First-principles data

DD-RSH-CAM gives Se on S's site in 2H-WS2 (P63/mmc) a shortest Se–W bond length, q = 0 of 2.51 angstrom and an off-center displacement of Se (charge state 0) of 0.16 angstrom.